Compound  Case  Theory  Remark  Result
pair of neutral Ne atoms in vacuum  pair energy minus the sum of the isolated-atom energies, lowest state found  scalar-relativistic PBE0  the same calculation in r2SCAN missed its lab check on noble gases' repulsion below 80 eV  interaction energy ΔE$_{int}$ at 0.35 Å 731.8 eV; interaction energy ΔE$_{int}$ at 0.4 Å 513.7 eV; interaction energy ΔE$_{int}$ at 0.45 Å 367.8 eV; interaction energy ΔE$_{int}$ at 0.5 Å 268.6 eV; interaction energy ΔE$_{int}$ at 0.6 Å 152.5 eV; interaction energy ΔE$_{int}$ at 0.7 Å 95.01 eV
Ru + Sb system (two neutral atoms in free space)  pair energy minus the sum of the isolated-atom energies, lowest state found  scalar-relativistic Hartree-Fock  not checked against measurements  interaction energy ΔE$_{int}$ at 1.4 Å 51.46 eV; interaction energy ΔE$_{int}$ at 1.5 Å 34.26 eV; interaction energy ΔE$_{int}$ at 1.6 Å 22.71 eV; interaction energy ΔE$_{int}$ at 1.8 Å 9.778 eV; interaction energy ΔE$_{int}$ at 2 Å 3.966 eV; interaction energy ΔE$_{int}$ at 2.2 Å 1.341 eV